With PBE, we obtain for tetragonal PbAu₂Ca₂ (space group P4/mbm) (uniaxial [110] strain of +1%) a calculated band gap of 0.0 eV.
Calculations on tetragonal ordered InP₀.₂As₀.₈ (space group I4̄m2) (+3% strain along the [110] axis, no transverse cell relaxation) with revTPSS yield a calculated band gap of 0.0 eV.
With PBE, we obtain for orthorhombic AlCd₂AgS₄ (space group Pmn2₁) (under biaxial strain of +3% in the (001) plane, other dimensions fixed) a calculated band gap of 1.4 eV.
With PBEsol, we obtain for rhombohedral PbCdIn₃Ca₃ (space group R3̄m) a calculated band gap of 0.0 eV.
Calculations on monoclinic Ag₆STeI₂ (space group C2) (uniaxial [001] strain of -0.75%) with PBE0@PBE yield a calculated band gap of 1.9 eV.
With HSE06, we obtain for rock-salt cadmium monosulfide a calculated band gap of 1.3 eV. When CdS (hexagonal (greenockite)) is measured, the band gap is 2.42 eV (direct).
Calculations on a two-dimensional crystal of ordered PtS₀.₅Se₁.₅ (keeping the Ge₂SSe₃ lattice) with HSE03 yield a calculated band gap of 1.6 eV.
Calculations on Ru2Cl3Br3 (space group Amm2) (+3% uniaxial strain along [100], other dimensions held) with r2SCAN+rVV10 yield a calculated band gap of 0.0 eV.
Calculations on tetragonal Sn₃CdPb₂Te₆ (space group P4/mmm) with WC yield a calculated band gap of 0.0 eV.
With PBE, we obtain for tetragonal NiPtMn₆N₂ (space group P4/mmm) (+2.4% equibiaxial strain in (001)) a calculated band gap of 0.0 eV.
Calculations on tetragonal SnCO₄ (space group I4̄) with GW (G0W0@PBE) yield a calculated band gap of 4.6 eV.
Calculations on orthorhombic VNb₃O₈ (space group Cmmm) (uniaxial [010] strain of -2%) with r2SCAN (remark: not the ground state) yield a calculated band gap of 0.0 eV.
With PBEsol, we obtain for orthorhombic B₃PAs₂ (space group Imm2) (+1.6% equibiaxial strain in (100)) a calculated band gap of 0.9 eV.
With GW (G0W0@PBE), we obtain for antifluorite dilithium sulfide (space group Fm3̄m) (under biaxial strain of +2% in the (001) plane, other dimensions fixed) a calculated band gap of 4.9 eV.
Calculations on orthorhombic Ru₃MoZr₂Si₃ (space group Amm2) (uniaxial [100] strain of -2%) with PBEsol yield a calculated band gap of 0.0 eV.
With HSE06@PBE, we obtain for BAlN2 (space group P3m1) a calculated band gap of 5.3 eV.
With HSE06@PBE, we obtain for trigonal SnZrHfS₆ (space group P3m1) a calculated band gap of 1.9 eV.
Calculations on BaMg14Ga (space group Amm2) (-1% biaxial strain in the (010) plane) with LDA yield a calculated band gap of 0.0 eV.
With HSE06, we obtain for rhombohedral Sn₄GeSeTe₄ (space group R3m) a calculated band gap of 0.6 eV.
Calculations on monoclinic Al₂B₃N₃P₂ (space group Cm) (pressure: 15 GPa) with r2SCAN yield a calculated band gap of 0.8 eV.
Calculations on trigonal ZrHfBa₂Te₆ (space group P3̄m1) (pressure: 1 GPa) with PBE yield a calculated band gap of 0.0 eV.
Calculations on LaScN2 (space group P4/mmm) with LDA yield a calculated band gap of 0.0 eV.
Calculations on tetragonal AgCaOF (space group P4/nmm) with PBE0@PBE yield a calculated band gap of 2.2 eV.
With PBE, we obtain for a two-dimensional crystal of InBiSe₃ a calculated band gap of 0.7 eV.